Simulation summary

Crystal	Symmetry	Case	Theory	Remark	Result
H-covered Si(001)-2×1	-	band of the rock of BH2 bonded to two Si (one mode per cell) at the reacting site after the step BH3(g) + H* → BH2* + H2(g) (at a surface Si atom), 2.4 nm² cell	rev-vdW-DF2	not checked against measurements; the product may have lower forms	out-of-plane IR intensity per cell 0.0 km/mol
ZnO in the wurtzite structure with 6.25% of its O atoms removed without charge compensation	-	single-domain configuration, supercell of Zn48O45, σ_ij = 0 for all components	DFT-LDA	not checked against measurements	e33 1.19 C/m²; e31 -0.56 C/m²; e15 -0.43 C/m²; substrate-clamped piezoelectric coefficient (e31,f) -1.14 C/m²
m-ZrO2	-	Cu replacing Zr (Cu_{Zr}), charge +1, spin 1, about C1 symmetry, nucleus: Cu with 4 O at 1.80 to 1.84 Å, part of the defect, 1.84 Å from the atom with the most spin	PBEsol on HSE06 geometries	transition-metal guests' couplings missed their lab check; a lower, rearranged state exists	isotropic ⁶³Cu HFCC -35.9 MHz; dipolar ⁶³Cu hyperfine coupling A_dip (A∥ = A_iso + 2A_dip) 13.0 MHz
reaction MoCp(NH)* → Mo(Cp)* + NH* on Mo/N-terminated β-Mo2N(001)	-	-	rev-vdW-DF2	this method missed its lab check	reaction barrier measured from the adsorbed reactant 1.06 eV
atomic chlorine on the bare NiAl(110) surface	-	1.08/nm² coverage	r²SCAN+rVV10	-	shortest Cl(adsorbate)-Ni(surface) bond length 2.46 Å; shortest Cl(adsorbate)-Al(surface) bond length 2.31 Å
FeB-type TiSi	Pnma	-	LAK	not checked against measurements	ballistic conductance per unit area across the (001) plane 0.224 ×10¹⁵ S/m²; ballistic conductance per unit area across the (100) plane 0.230 ×10¹⁵ S/m²; ballistic conductance per unit area across the (010) plane 0.246 ×10¹⁵ S/m²; ballistic conductance per unit area across the (110) plane 0.240 ×10¹⁵ S/m²; ballistic conductance per unit area across the (101) plane 0.232 ×10¹⁵ S/m²; ballistic conductance per unit area across the (011) plane 0.243 ×10¹⁵ S/m²
amorphous InGaZnO_x (In/Ga/Zn molar ratio 1/3/2)	-	O atom (bonded to 1 In, 1 Ga and 1 Zn; 3.11 Å from the defect) at an O vacancy holding two H (charge 0; as two H on metals; the missing O was bonded to 2 In, 1 Ga and 1 Zn; nearest metals In at 1.6 Å, Ga at 1.8 Å, Zn at 2.7 Å, In at 3.3 Å and Ga at 3.8 Å)	LAK on r²SCAN geometries	such values missed their lab check; a learned potential made the glass; the structure isn't a minimum in HSE06; includes a lasting rearrangement of the glass	¹⁷O quadrupolar coupling constant C_Q 4.49 MHz
ZnInGaO4	R3m	Ti on Zn's site, with the pure elements as reservoirs	rev-vdW-DF2 with HSE06 band edges	not checked against measurements	midgap formation energy -6.08 eV; lowest-formation-energy charge state at midgap 2 e
Ti	P63/mmc	open step along [1-100] on the (0001) surface, unreconstructed, one layer high, from the vicinal (11-24) surface with terraces 2.9 Å wide, mean of two alternating steps, mean over the Ti atoms with 9 neighbours within 3.41 Å	DFT (PBEsol)	-	outward relaxation perpendicular to the vicinal surface relative to the bulk-terminated position -0.17 Å; average relative bond-length change Δd/d_bulk -1.6 %; centroid of the occupied d-projected DOS with respect to E_F -1.03 eV
aqueous conversion of [Si(C4H3O6)(OH)3]²⁻ (trigonal bipyramidal, singlet, ligand bound by 1 alcohol O and 1 carboxyl O, protonated at alcohol O) to [Si(C4H3O6)(OH)3]²⁻ (tetrahedral, singlet, ligand bound by 1 alcohol O, protonated at alcohol O)	-	ligand, in any protonation state: L-tartrate	ωB97M-V/SMD//B3LYP-D4 with 12 explicit outer waters and a learned potential's vibrations	not checked against measurements; unsure by about 10 kJ/mol	change in standard Gibbs free energy at 25 °C 32.0 kJ/mol
a free-standing (110) film of 8 cation layers cut from tetragonal (P42/nmc) Hf0.5Zr0.5O2	-	indexed on a 3.6 × 3.6 × 5.2 Å cell, Hf and Zr in alternate planes, with 2 × (O replaced by 2 F) on each face per 26 Å² cell	HSE06 on r²SCAN+rVV10 geometries	not checked against measurements	relative energy of the parent bulk polymorph, referenced to bulk monoclinic P21/c 124.8 meV per cation
acid hydrolysis of the Si–O bond in the low-k organosilicate cluster model Si(CH3)(OH)2-OSi(OH)3 by aqueous H3O⁺	-	microsolvated by 3 extra waters, 1 mol/L etchant, associative route	r²SCAN-D4/SMD//B3LYP-D4	this method missed its lab check; the change with temperature is unreliable; probably too high, as the hydronium must stay beside the bond	log10 of the reaction rate per bond in 1/s from the Eyring equation at 80 °C with 1 M etchant -3.2; log10 of the reaction rate per bond in 1/s from the Eyring equation at 160 °C with 1 M etchant -2.2